Computed values

compound; space group; system; method; result
trigonal HgZnS2; P3m1; -1% biaxial strain parallel to (0001); Stillinger-Weber (force field); "strain-induced change in total energy 1.885 meV per atom; average in-plane stress (tensile positive) -1.344 GPa"
2H-CuAlO2; -; -; PBE; average electron effective mass 0.66 m0